| Compound | Symmetry | System | Theory | Remark | Result |
|---|---|---|---|---|---|
| TiO2 | I41/amd | anatase structure, in tension along [110], other stresses relaxed | DFT (r2SCAN) | - | stiffness of the softest long-wavelength acoustic mode at a tensile strain of 5% 44.2 GPa |
| amorphous Ta3N5 | - | reaction Ta-N + H2 → Ta-H + H-N of one molecule with one Ta-N bond, at one 2.15 Å bond picked as typical, with the attacked Ta bonded to 6 N, and the leaving N to 4 Ta at angles of 77°, 103° and 163° to the bond, before the molecule comes | r²SCAN+rVV10 | a learned potential made the glass | Bader charge on the attacked Ta atom 2.56 e; atoms-in-molecules (AIM) net charge of the leaving nitrogen -1.60 e |
| beta-Ga2O3 | #12 | Nb_Ga, charge +1, spin 1/2, on the Ga site with 6 O at a mean 2.00 Å, about Cs symmetry, nucleus: Ga with 4 O at 1.82 to 1.90 Å, 3.38 Å from the atom with the most spin | r²SCAN on HSE06 geometries | - | e²qQ/h for ⁶⁹Ga 20.7 MHz; N↑ − N↓ in the atom's Voronoi cell 0.001 electrons |
| gaseous GaMe(OH2) | - | name: aqua(methyl)gallium | binary-encounter-Bethe (BEB) theory on Hartree-Fock orbitals with an ωB97M-V threshold | this method missed its lab check | peak electron-impact TICS 9.21 Å² |
| pristine (111) facet of bixbyite-phase In2O3 | - | etch step CCl4(g) → CCl3 (near the surface, with no covalent bond to it) + Cl (on 2 In), where the CCl3 is held as a cation (CCl4 breaking its C-Cl bond), 1.78 nm² surface cell | r²SCAN+rVV10 | charges from the smooth valence density | q_Bader(TS) summed over the atoms from the gas -0.02 e; Bader charge summed over all atoms from the incoming gas in the adsorbed-product configuration -0.11 e |
| Si3H8* on Si-terminated CoSi2(111) at a preadsorbed EtCp coverage of 3.4 nm⁻² | - | surface cell area 1.49 nm² | RPBE//rev-vdW-DF2 | the same calculation in rev-vdW-DF2 missed its lab check on clean surfaces; the layer has a lower arrangement that the search missed | E_ads (negative if bound) 0.34 eV |
| diamond cubic Si | Fd-3m | Ge on Si's site next to interstitial C, net spin 0 μB at charge 0 and 1 μB at charge -1 | HISS | such values missed their lab check | Eem^vert (e⁻ capture, initial q = 0) 0.08 eV; vertical optical transition energy for electron ionization at q = -1 0.35 eV; photon energy of vertical emission on hole capture at charge -1, if radiative 1.08 eV; vertical photoionisation energy for hole release from charge state 0 1.34 eV |
| gaseous ScCl2Br | - | name: bromodichloroscandium | G0W0@ωB97X-D3(BJ)//ωB97X-D3(BJ) | not checked against measurements | ionisation energy of occupied level 1, counted from the highest, degenerate levels grouped 11.2 eV; ionisation energy of occupied level 2, counted from the highest, degenerate levels grouped 12.0 eV; ionisation energy of occupied level 3, counted from the highest, degenerate levels grouped 12.2 eV; ionisation energy of occupied level 4, counted from the highest, degenerate levels grouped 12.4 eV; ionisation energy of occupied level 5, counted from the highest, degenerate levels grouped 12.9 eV; ionisation energy of occupied level 6, counted from the highest, degenerate levels grouped 13.4 eV |